Simulation summary

tetragonal NiPtAu₈ [P4/m] by rSCAN (remark: doubtful: the average over energy may be far from the value at the Fermi level itself, and can even change the other way) -> electronic density of states near the Fermi level (within about 0.4 eV) 0.565 states/eV per atom
rhombohedral Zn₂SiGeSe₆ [R3] by r2SCAN+D3(BJ) -> heat of formation -0.4 eV/atom
rhombohedral LaIrH₆ [R-3m], +1.2% isotropic strain within the (11-20) plane by vdW-DF3-opt1 -> calculated lowest direct bandgap 2.848 eV
monoclinic K₂InBr₅ [C2] by r2SCAN -> directionally averaged hole effective mass (harmonic mean) 3.144 m_e
tetragonal Sc₃Pt₂In [P4/mmm] by LDA -> heat of formation -1.0 eV/atom
tetragonal AlScIn₂N₄ [I4/mmm], under 8 GPa by PBEsol -> lowest ω_opt(Γ) (< 0 if imaginary) -120.7 cm^-1
NbMoRhAl [P4mm] by LAK -> calculated bandgap 0.0 eV
cubic VCu₇ [Fm-3m] by PBEsol -> elastic stiffness c44 83.51 GPa, maximum atom-resolved spin moment 2.040 Bohr magnetons, Poisson's ratio (Voigt–Reuss–Hill average) 0.359, v_L (polycrystal) 5.086 km s⁻¹, S-wave velocity of the polycrystalline material 2.388 km s⁻¹, Debye temperature from elastic wave velocities 351.5 K
rhombohedral Cd₄MgTe₅ [R3m] by rVV10 -> directionally averaged hole effective mass (harmonic mean) 0.162 m_e
cubic Ca₂ZrMnO₆ [Fm-3m], lattice fixed to that of Sr₂ZrMnO₆ by PBEsol (remark: without LO-TO splitting) -> top zone-centre optical mode 827 cm^-1
orthorhombic Ti₂GeSi [Pmma] by HSE12+SOC -> calculated bandgap 0.0 eV
monoclinic ZrHf₂O₆ [Cm] by r2SCAN -> lowest ω_opt(Γ) (< 0 if imaginary) -109.8 cm^-1, direction-averaged optical dielectric constant 4.356, zero-frequency electronic refractive index (directional average) 2.087
tetragonal HfW₃ [P4/mmm] by OFR2 -> heat of formation 0.1 eV/atom
tetragonal AgCu₂GaO₄ [I-42m] by LAK -> magnetic moment per atom 0.3 μB/atom
orthorhombic Sr₂HfS₄ [Pbam] by PBEsol -> average electron effective mass 0.52 m_e
hcp palladium [P6₃/mmc] by vdW-DF-cx -> lowest ω_opt(Γ) (< 0 if imaginary) 71.38 cm^-1
trigonal Pd₃Si₂ [P-3m1] by PET-OMAD-S (machine-learned potential) -> bulk modulus B 156 GPa
monoclinic HgTl₂PbCl₄ [C2/m] by PET-OMAD-S (machine-learned potential) -> lowest ω_opt(Γ) (< 0 if imaginary) 13.25 cm^-1
vacancy-ordered double perovskite cesium zirconium bromide by PBEsol -> volume per atom 35 Å³/atom
orthorhombic HfGeSi₂O₈ [Immm] by PET-OMAD-S (machine-learned potential) -> bulk modulus B 252 GPa
hexagonal ScTlSSe [P-6m2] by SevenNet-l3i5 (machine-learned potential) -> volume per atom 25 Å³/atom
tetragonal CdZn₄STe₄ [I-4] by Stillinger-Weber (force field) -> volume per atom 28 Å³/atom
α-Sn [Fd-3m], +2.4% biaxial strain in the (001) plane, other dimensions held by HSE06 -> strain energy per atom 11.73 meV atom⁻¹, average of the two in-plane principal stresses (tension taken as positive) 2.140 GPa
trigonal PbWF₆ [P312] by LDA (remark: doubtful: it relaxed to a cell whose proportions differ from the given one's by over 8%) -> electronic density of states near the Fermi level (within about 0.2 eV) 1.532 states/eV per atom
cubic sodium antimonide by HSE06 -> calculated bandgap 1.1 eV [observed: Na3Sb (hexagonal, Na3As type, P63/mmc): band gap 1.1 eV (n-type)]
AlIn3Sb4 [P-43m] by PBEsol -> heat of formation -0.1 eV/atom
orthorhombic MgIrZn [Amm2] by r2SCAN+SOC -> heat of formation -0.3 eV/atom
tetragonal B₂AsSb [P-4m2], -0.75% [001] uniaxial strain by PBEsol+SOC -> calculated lowest direct bandgap 0.698 eV
tetragonal GaAlNAs [P-4m2], lattice fixed to that of GaAlNP by vdW-DF3-opt1 -> electronic density of states near the Fermi level (within about 0.2 eV) 0.133 states/eV per atom
tetragonal LaInN [P4/nmm] by MACE-MPA-0 (machine-learned potential) -> lowest ω_opt(Γ) (< 0 if imaginary) 18.64 cm^-1
rhombohedral aluminum carbide, -1% [1-100] uniaxial strain by DSH -> calculated lowest direct bandgap 3.056 eV
rhombohedral GeSb₂Te₄ (GST124) [R3m], -1% isotropic strain within the (0001) plane by r2SCAN+rVV10 -> strain energy per atom 1.669 meV atom⁻¹, average of the two in-plane principal stresses (tension taken as positive) -0.856 GPa